Simulation summary

PET-OMAD-S (machine-learned potential) run on Ru₈W (I4/mmm, No. 139), [001], [110] shear strain component = +3% finished: energy relative to the unstrained cell = 8.249 meV/atom, shear stress = 6.460 GPa
MACE-MPA-0 (machine-learned potential) run on FeNiRh₂Zr₈ (P42₁2, No. 90), (001) biaxial strain, ε = -0.75% finished: energy relative to the unstrained cell = 1.358 meV/atom, mean in-plane stress, positive in tension = -1.490 GPa
r2SCAN run on AgBCdHgSe₄ (I-4, No. 82), uniaxial strain ε = +1% along [100] finished: energy relative to the unstrained cell = 0.278 meV/atom, uniaxial stress, positive in tension = 0.385 GPa
MACE-MPA-0 (machine-learned potential) run on cubic BaO₃V, uniaxial strain ε = -3% along [111] finished: energy relative to the unstrained cell = 9.685 meV/atom, uniaxial stress, positive in tension = -8.128 GPa
PET-OMAD-S (machine-learned potential) run on Ca₂N₃PSnTi (Pm, No. 6), +2.4% biaxial strain parallel to (001), zero out-of-plane strain finished: energy relative to the unstrained cell = 12.93 meV/atom, mean in-plane stress, positive in tension = 5.530 GPa
r2SCAN run on hexagonal lanthanum oxysulphide, (0001) biaxial strain, ε = +1.5% finished: energy relative to the unstrained cell = 4.684 meV/atom, mean in-plane stress, positive in tension = 2.568 GPa
r2SCAN run on CuInTe2 (I-42d), -2.25% uniaxial strain along [001] finished: energy relative to the unstrained cell = 1.804 meV/atom, uniaxial stress, positive in tension = -0.816 GPa
rev-vdW-DF2 run on Sb2SSeTe (C2/m), -3% biaxial strain in the (100) plane finished: energy relative to the unstrained cell = 14.46 meV/atom, mean in-plane stress, positive in tension = -2.801 GPa
SevenNet-l3i5+D3(BJ) (machine-learned potential) run on C12H8O4S4 (C2221), -2.4% biaxial strain in the (001) plane finished: energy relative to the unstrained cell = 2.751 meV/atom, mean in-plane stress, positive in tension = -1.903 GPa
r²SCAN+rVV10 run on germanium (P4₃2₁2, No. 96), (001) biaxial strain, ε = -0.5% finished: energy relative to the unstrained cell = 0.585 meV/atom, mean in-plane stress, positive in tension = -0.903 GPa
SevenNet-l3i5+D3(BJ) (machine-learned potential) run on C₆Cl₄S₄ (P2₁/c, No. 14), under uniaxial strain of +2.4% in the [001] direction, other dimensions fixed (remark: doubtful: it relaxed to a cell whose proportions differ from the given one's by over 8%) finished: energy relative to the unstrained cell = 0.470 meV/atom, uniaxial stress, positive in tension = 0.307 GPa
PBEsol run on AgCu8 (P-31m), +1% uniaxial strain along [1-100] finished: energy relative to the unstrained cell = 0.577 meV/atom, uniaxial stress, positive in tension = 1.695 GPa
PET-OMat-S (machine-learned potential) run on CdHgTe₄Zn₂ (Pm, No. 6), (001) biaxial strain, ε = +1.2% finished: energy relative to the unstrained cell = 1.976 meV/atom, mean in-plane stress, positive in tension = 0.798 GPa
PBEsol run on PSb₃Ti (Pm, No. 6), under uniaxial strain of +3% in the [010] direction, other dimensions fixed (remark: doubtful) finished: energy relative to the unstrained cell = 6.830 meV/atom
MACE-MPA-0 (machine-learned potential) run on Hf₂O₆PbSr (Imm2, No. 44), (100) biaxial strain, ε = -0.75% finished: energy relative to the unstrained cell = 1.608 meV/atom, mean in-plane stress, positive in tension = -2.463 GPa
r2SCAN run on CaGe2O5 (P-1), -2.25% biaxial strain in the (001) plane, other dimensions held finished: energy relative to the unstrained cell = 14.01 meV/atom, mean in-plane stress, positive in tension = -8.550 GPa
MEAM (force field) run on Cr3Fe5 (Cmmm), -2% biaxial strain in the (001) plane finished: energy relative to the unstrained cell = 4.275 meV/atom, mean in-plane stress, positive in tension = -3.054 GPa
PBEsol run on Mn3FeAl4 (P4/mmm), -4.5% uniaxial strain along [001] finished: energy relative to the unstrained cell = 7.523 meV/atom, uniaxial stress, positive in tension = -3.086 GPa
SevenNet-l3i5 (machine-learned potential) run on Hg₂Te₅Zn₃ (I-4m2, No. 119), +3% biaxial strain parallel to (001), zero out-of-plane strain finished: energy relative to the unstrained cell = 14.32 meV/atom, mean in-plane stress, positive in tension = 2.221 GPa
SevenNet-0 (machine-learned potential) run on CoSiZr (Pnma, No. 62), (010) biaxial strain, ε = -1.2% finished: energy relative to the unstrained cell = 2.363 meV/atom, mean in-plane stress, positive in tension = -2.142 GPa
PBEsol+D3 run on Ga₂STe (R3m, No. 160), under uniaxial strain of -3% in the [1-100] direction, other dimensions fixed finished: energy relative to the unstrained cell = 6.041 meV/atom, uniaxial stress, positive in tension = -2.656 GPa
r2SCAN run on GeMg₄O₈Si (F-43m, No. 216), (001) biaxial strain, ε = -1.5% finished: energy relative to the unstrained cell = 5.347 meV/atom, mean in-plane stress, positive in tension = -5.702 GPa
LDA run on Mo₂S₂SeTe, 2D form, biaxially strained in plane by +0.8% finished: energy relative to the unstrained cell = 1.480 meV/atom, mean in-plane stress, positive in tension = 1.168 N/m
r2SCAN run on As₂Hg₄Sr (R-3m, No. 166), uniaxial strain ε = -2.4% along [11-20] (remark: doubtful) finished: energy relative to the unstrained cell = 1.060 meV/atom
r2SCAN run on Ca4Mg4Si3Ge (I4mm), +1.5% biaxial strain in the (001) plane, other dimensions held finished: energy relative to the unstrained cell = 3.730 meV/atom, mean in-plane stress, positive in tension = 1.728 GPa
PBEsol run on LaYScAlO6 (R3), -0.5% uniaxial strain along [11-20] finished: energy relative to the unstrained cell = 0.240 meV/atom, uniaxial stress, positive in tension = -1.121 GPa
PBEsol run on Mg₃Rh₄Ti (P4/mmm, No. 123), uniaxial strain ε = +1.2% along [001] (remark: doubtful) finished: energy relative to the unstrained cell = 0.614 meV/atom
PET-OMAD-S (machine-learned potential) run on C₂N₂TaTi₃ (R-3m, No. 166), (10-10) biaxial strain, ε = +0.75% finished: energy relative to the unstrained cell = 1.725 meV/atom, mean in-plane stress, positive in tension = 3.739 GPa
PBEsol run on Ga₂InN₆Sc₃ (Amm2, No. 38), +2% biaxial strain parallel to (001), zero out-of-plane strain finished: energy relative to the unstrained cell = 10.31 meV/atom, mean in-plane stress, positive in tension = 6.456 GPa
Stillinger-Weber (force field) run on 8H-zinc monosulfide, (11-20) biaxial strain, ε = -2.4% finished: energy relative to the unstrained cell = 8.128 meV/atom, mean in-plane stress, positive in tension = -3.039 GPa
r²SCAN+D3(BJ) run on LiCaCl3 (Cmc21), +2.25% shear strain between [001] and [010] finished: energy relative to the unstrained cell = 0.489 meV/atom, shear stress = 0.337 GPa
PET-OMAD-S (machine-learned potential) run on 2H delafossite silver aluminium oxide, (11-20) biaxial strain, ε = -1.2% finished: energy relative to the unstrained cell = 4.294 meV/atom, mean in-plane stress, positive in tension = -5.331 GPa